1-dimethylamino-2-methyl-2-propanol adsorbed on bare Cu(111) (coverage 1.14 × 10¹⁴ cm⁻², molecular state) was studied in rev-vdW-DF2, where its shortest bond from adsorbate O to surface Cu equals 2.23 Å.